DFT-LDA predicts that Rb₂RuF₆ (space group P3̄m1) (in the unit cell of Cs₂RuF₆) has a net magnetization of 0.22 Bohr magnetons per atom.
DFT (r2SCAN) predicts that Mg₃In₂Ge₃ (space group Immm) has a cell volume per atom of 21.1 Å³/atom.
DFT (r2SCAN) predicts that Ta₂Cr (space group I4/mmm) has a bulk modulus B of 219 GPa.
DFT (PBEsol) gives BaCaHf₂O₆ (space group Pmm2) (remark: doubtful) a harmonic average of the effective mass of holes over crystal directions of 1.698 m0.
DFT (PBEsol) predicts that GdSn3 (space group Pm-3m) (remark: not the ground state) has an electronic density of states near the Fermi level (within about 0.2 eV) of 0.662 states/eV per atom, a spin polarization near the Fermi level of -28.30 % and a largest single-site spin moment (m_max) of 6.689 μ_B.
MACE-MPA-0 (machine-learned potential) predicts that Cs₂HgSnS₄ (space group C2) has a shear modulus (VRH average) of 7.06 GPa, a VRH Young's modulus of 18.70 GPa, a Hill-averaged Poisson ratio of 0.324, a longitudinal wave speed cL in a polycrystal of 2.490 km/s, a polycrystalline transverse sound velocity of 1.270 km/s and a Debye temperature ΘD from the average sound velocity of 131.0 K.
PET-OMAD-S (machine-learned potential) predicts that Au₃AgIn₃Sb₂ (space group I4̄m2) has a lowest q = 0 optical phonon frequency ν_opt (minus sign if imaginary) of 12.97 cm-1.
r2SCAN+D3(BJ) gives Sn4S4SeTe3 (space group P3m1) (+1% biaxial strain in the (0001) plane) an a-axis length of 3.877 Å, a length of lattice vector c of 25.02 Å, a crystallographic density Dx of 5.428 g/cm³, a mean nearest-neighbor separation of 2.719 Å, a shortest bond length from Sn to its first coordination sphere of 2.628 Å and a maximum first-shell Sn–neighbour separation r_max of 2.894 Å.
vdW-DF-C09 predicts that Li₇TaO₆ (space group R3) (sheared by +4.5% between the [112̄0] and [11̄00] axes) has a harmonic average of the effective mass of holes over crystal directions of 1.176 m0, a total energy per atom referenced to zero strain of 2.845 meV per atom and a shearing stress (τ) of 2.160 GPa.
hybrid DFT (HSE06) gives Nb₂MoSi₂ (space group P4/mbm) a formation energy of -0.65 eV atom⁻¹.
DFT (PBEsol) predicts that HfZr2Ni4Ge4 (space group Immm) (-0.5% uniaxial strain along [100]) has a cell volume per atom of 14.6 Å³/atom.
vdW-DF2 gives Mn₄FeNi₃ (space group Pmmm) (remark: doubtful: it includes the strain energy of another functional's geometry) a formation energy of 0.09 eV atom⁻¹.